{"compound": "Sc-Rh-Pb compound Sc6Rh8Pb3", "space_group": "P4/mmm, no. 123", "system": "(100) face", "method": "PET-MAD", "machine learning force field (MLFF) energy of nondissociative H2O adsorption at MLFF-relaxed geometries [eV]": -0.98}
{"compound": "Be3Se2Te", "space_group": "Cc, no. 9", "method": "hybrid DFT (HSE06)", "valence-band Nv*K* at the HSE06 level": 1.1, "HSE06 hole effective mass along the lightest direction [m₀]": 0.27, "maximum effective mass of holes over all directions with the HSE06 hybrid functional [m₀]": 0.90, "HSE06 minimum direct VB1–VB2 splitting near the VBM [eV]": 0.07, "assured hole Fermi surface complexity factor (HSE06)": 1.1, "assured hole density-of-states effective mass (HSE06) [m₀]": 0.53}